Computed values

Compound	Space group	System	Functional	Remark	Work function [eV]
PdSc	-	thin (110)-oriented layer, approximately 9 Å thick	DFT-r2SCAN	-	2.71
BaAl2Ge2	I4/mmm	(101) surface, 12.1 Å film	EV93	-	3.71
GePdY2 (010)	P21/m, monoclinic	12.8 Å thick layer	DFT-PBEsol	-	3.43
AlZr4 (001)	I4/m, tetragonal	6.4 Å thick layer	DFT-HSE06	-	3.58
FeInTi2 (110)	P4/mmm, tetragonal	8.2 Å thick layer	DFT (LDA)	-	4.57
Nb3Ta5 (110)	P4/mmm, tetragonal	4.6 Å thick layer	DFT-r2SCAN	-	4.55
OSiY (11-20)	R-3m, rhombohedral	5.6 Å thick layer	rev-vdW-DF2	-	3.70
Ag3InGa3	P63/mmc	(0001) surface, 11.9 Å film	SG4	-	4.24
C2GeV4Zn (11-20)	P-6m2, hexagonal	5.9 Å thick layer	DFT-HSE06	-	3.90
Ge2La2Sc (100)	P4/mbm, tetragonal	11.2 Å thick layer	DFT-r2SCAN	doubtful: the smearing may have much effect on the result	2.38
La3Pt2Si4 (110)	C2/m, monoclinic	7.8 Å thick layer	DFT-r2SCAN	-	3.44
BaRh2Sn (10-10)	P63/mmc, hexagonal	11.8 Å thick layer	BLYP	-	2.27
SnTe2 (10-11)	P-3m1, trigonal	9.3 Å thick layer	optB86b-vdW	-	4.93
Sn2SrZn2 (010)	P21/m, monoclinic	4.5 Å thick layer	DFT-PBEsol	-	3.68
Au6GaMg5 (001)	Immm, orthorhombic	13.9 Å thick layer	MVS	-	4.10
Bi3La7N2 (100)	Cmmm, orthorhombic	7.7 Å thick layer	r2SCAN+D4+SOC	-	2.64
GeZr (001)	Pnma, orthorhombic	8.1 Å thick layer	DFT-r2SCAN	-	3.77
Au3Yb (001)	Pmmn, orthorhombic	15.6 Å thick layer	DFT-r2SCAN	-	3.49
PuRu (110)	Pm-3m, cubic	9.4 Å thick layer	DFT-r2SCAN	doubtful	3.00
Co2Sn3Y3 (010)	C2/m, monoclinic	10.8 Å thick layer	AM05	-	3.67
AuGaSc (11-20)	P63/mmc, hexagonal	4.4 Å thick layer	DFT-HSE06	doubtful	4.18
CoCu2Ni3 (100)	Pmn21, orthorhombic	7.4 Å thick layer	HSE03	-	4.20
Ge3RuSr (100)	I4mm, tetragonal	8.9 Å thick layer	DFT-PBEsol	-	3.81
Rh4Sr3Zn2	-	thin (001)-oriented layer, approximately 8 Å thick, indexed in the unit cell of the ordered structure	MS0	-	2.79
BaNiGa2	R-3m	(11-20) surface, 4.1 Å film	DFT-PBEsol	-	3.24
AgCl6CuTl2 (100)	I4/mmm, tetragonal	13.7 Å thick layer	DFT-r2SCAN	doubtful	6.47
alpha-Sr2VO4	I4/mmm	(100) surface, 3.8 Å film	DFT-HSE06	doubtful: this k-mesh is coarse for a metal	2.48
NiPSc (100)	Pnma, orthorhombic	12.5 Å thick layer	DFT (LDA)	-	4.50
BiGdPd	-	thin (110)-oriented layer, t ≈ 12 Å, outermost Gd atoms replaced with La	HSE12s	doubtful: this k-mesh is coarse for a metal	3.16
Ti2Ni2Sn	P42/mnm	(100) surface, 13.5 Å film	DFT-r2SCAN	-	3.85
Mo3TaTi2	-	thin (110)-oriented layer, approximately 9 Å thick	vdW-DF2	-	4.15
La4SSbSe2 (110)	Imma, orthorhombic	15.2 Å thick layer	DFT (LDA)	-	3.12